{"formula": "amorphous SiO₂ with 4.1 OH/nm²", "case": "reaction [CHO2]* + Mo(CO)6 → [CHO2]Mo(CO)5* + CO at a full inhibitor layer of HCOOH (bound by HCOOH + OH* → CHO2* + H2O; 4.1 per nm²), 1.45 nm² slab cell, gas phase at 10 Pa", "xc": "transition-state theory on ωB97M-V//r2SCAN+rVV10", "remark": "not checked against measurements; one patch of a glass that a learned potential made; the slab has a lower form; with estimated vibrations", "Arrhenius activation energy for product desorption into the gas phase at 250 °C [eV]": 0.11, "log10 k_des (k_des in s⁻¹) for the gaseous product at 250 °C": 12.4}
{"formula": "amorphous Si3N4 with 4.3 NH2 and 4.3 NH per nm²", "case": "reaction N-H* + TiI4 → N-TiI3* + HI, 1.16 nm² cell, gas at 10 Pa", "xc": "transition-state theory on optB88-vdW//r2SCAN+rVV10", "remark": "not checked against measurements; its edge-sharing tetrahedra may be unusually reactive; one patch of a glass that a learned potential made; other bonds change too; the adsorbed by-product has given its proton to another atom; the slab has a lower form", "Arrhenius activation energy for product desorption into the gas phase at 250 °C [eV]": 0.82, "log10 k_des (k_des in s⁻¹) for the gaseous product at 250 °C": 7.9}
{"formula": "amorphous Al₂O₃ with 7.2 OH/nm²", "case": "reaction O-H* + SiH3Cl → O-SiH3* + HCl, 1.11 nm² slab cell, gas phase at 10 Pa", "xc": "transition-state theory on rev-vdW-DF2//r2SCAN+rVV10", "remark": "not checked against measurements; one patch of a glass that a learned potential made; other bonds change too; the slab has a lower form", "Arrhenius activation energy for product desorption into the gas phase at 250 °C [eV]": 0.15, "log10 k_des (k_des in s⁻¹) for the gaseous product at 250 °C": 12.6}